At the DFT-r2SCAN level, Ir2AlGaO8 (Imm2) shows a density of states within about 0.4 eV of the Fermi energy of 0.325 states/eV per atom and an excess enthalpy over a mechanical mixture of I41md IrGaO4 and I41md IrAlO4 of 2.286 meV atom⁻¹.

According to MS0, a neutral O vacancy defect (next to 2 Ru) in orthorhombic RuWO5 (Pmma) (28-atom cell) has a density of states within about 0.4 eV of the Fermi energy of 0.353 states/eV per atom.

At the DFT-HSE06 level, Si-site As (site 2 of 3) in orthorhombic La2Pt3NiSi4 (C222) (1 in 12) shows a density of states within about 0.4 eV of the Fermi energy of 0.385 states/eV per atom.

At the DFT (LDA) level, a neutral N vacancy defect in monoclinic NiC2N2S2 (C2/m) (42-atom cell) (remark: doubtful: the moment doesn't fit the electron count, so bands are partly filled on this k-mesh) shows a computed energy of the lowest unoccupied state relative to the highest occupied state of 0.000 eV.

According to DFT-r2SCAN, orthorhombic TaWO4 (Pmn21) has an a-axis lattice constant of 2.766 Å, a lattice constant b of 9.934 Å, a unit-cell parameter c of 4.967 Å, a D_calc of 10.43 g/cm³, an average nearest-neighbor distance of 1.979 Å and a closest atom–atom distance of 1.945 Å.

At the HISS level, a 2D slab of monoclinic CrMnSe4 (P2/m) (2 layers) shows a magnetization M of 0.86 Bohr magnetons per atom.

According to DFT-r2SCAN, a (11-20)-oriented surface of trigonal Ir2Rh7 (P-31m) (7.0 Å film) has an electron work function of 4.89 eV.

At the DFT-HSE06 level, monoclinic Ca4Ir2Rh2AlGa (C2) shows a computed band-gap energy of 0.00 eV.

According to DFT-PBEsol, a (010)-oriented surface of monoclinic ScAgF4 (P21/c) (7.8 Å film) has an E_vac − E_VBM of 6.53 eV.

According to DFT-HSE06, a neutral Mg vacancy defect (site 1 of 4) in monoclinic Mg2CdZnO4 (Pm) (32-atom cell, from the pure elements) (remark: doubtful: it includes the strain energy of another functional's geometry) has a formation energy of 8.70 eV.

According to DFT-r2SCAN, W2TiMoTe8 (Pmm2) has a density of states within about 0.4 eV of the Fermi energy of 0.415 states/eV per atom.

At the DFT-PBEsol level, orthorhombic barium cobaltite (Cmcm) (remark: doubtful) shows a lowest zone-center optical phonon frequency (negative if imaginary) of -266.4 cm^-1.

At the DFT-HSE06 level, trigonal NbVInC (P-3m1) shows a ΔH_f of -0.51 eV atom⁻¹.

At the DFT-HSE06 level, ZnIn2SnAs4 (I-42m) shows a computed largest eigenvalue gap in the neighborhood of the Fermi level of 0.528 eV and a computed energy of the lowest unoccupied state relative to the highest occupied state of 0.528 eV.

At the DFT-HSE06 level, a sheet of SrInBF6 (P1) (2 layers) (remark: doubtful) shows an E_vac − E_VBM of 7.69 eV.

At the DFT-r2SCAN level, the (10-10) surface of RbVBr3 (P63/mmc) (19.0 Å film) shows an E_vac − E_VBM of 3.53 eV.

According to WC, a (010)-oriented surface of orthorhombic Cu2SnTe3 (Imm2) (19.3 Å film) has a density of states within about 0.2 eV of the Fermi energy of 0.127 states/eV per atom.

According to HSE06+D3(BJ), Te-site Ge (next to 1 Ti and 2 Zr) in monoclinic ZrTiTe4 (P2/m) (1 in 16) (remark: doubtful: it includes the strain energy of another functional's geometry) has a substitution energy E_sub of 2.42 eV.

At the DFT-PBEsol level, a (11-20)-oriented surface of rhombohedral Co3Ag3Cu (R3m) (4.0 Å film) shows a magnetization M of 0.79 Bohr magnetons per atom.

At the DFT-r2SCAN level, a (10-10)-oriented surface of rhombohedral BaPdAg2Ga4 (R-3m) (6.3 Å film) shows an average nearest-neighbor distance of 2.690 Å, a film thickness measured between the outermost atomic centers of 6.331 Å and a closest atom–atom distance of 2.452 Å.

At the MVS level, a neutral H interstitial in CuGa4AlO8 (F-43m) (28-atom cell) (remark: doubtful: a missing or small moment may come from starting with too little spin, or none) shows a density of states within about 0.4 eV of the Fermi energy of 0.261 states/eV per atom.

According to PET-OMat-S (machine-learned potential), Nb3W4Mo4 (C2/m) has a volume per atom of 16.5 A^3/atom.

At the DFT (LDA) level, orthorhombic FeRuPd2Ni4B4 (Amm2) (remark: doubtful: it includes the strain energy of another functional's geometry) shows a ΔH_f of -0.15 eV atom⁻¹.

At the MACE-MPA-0 (machine-learned potential) level, Mo4Rh5Zn (P4/mmm) shows a volume per atom of 14.6 A^3/atom.

At the PBEsol+DMFT level, gupeiite (triiron silicide) shows a largest screened d-shell local moment in the paramagnetic phase of 2.303 Bohr magnetons and an instantaneous d-shell moment (maximum over sites) of 2.580 Bohr magnetons.

At the HISS+SOC level, a (11-20)-oriented surface of rhombohedral BaSrF2 (R-3m) (11.0 Å film) shows a computed band-gap energy of 0.00 eV.

According to DFT-PBEsol, hexagonal BaPdP (P63/mmc) has a computed band-gap energy of 0.00 eV.

At the r2SCAN+rVV10 level, the (10-10) surface of Zr3Ni4Si2 (P-62m) (5.4 Å film) shows a computed band-gap energy of 0.00 eV.

According to HSEsol, a (100)-oriented surface of tetragonal RbNaSe (P4/nmm) (7.2 Å film) has a computed minimum direct energy gap of 2.332 eV.

At the MACE-MPA-0 (machine-learned potential) level, a (010)-oriented surface of monoclinic Ca2Mn2P2N (C2/m) (9.2 Å film) shows an E_surf of 1.30 J m-2.

At the HLE17 level, a neutral Ge vacancy in LaIr2GeSi (I4mm) (25-atom cell) shows a density of states within about 0.4 eV of the Fermi energy of 0.858 states/eV per atom.

At the optPBE-vdW level, a neutral W antisite on the Se site (site 3 of 3) in monoclinic W3VS5Se3 (Pm) (24-atom cell) shows a density of states within about 0.4 eV of the Fermi energy of 0.094 states/eV per atom.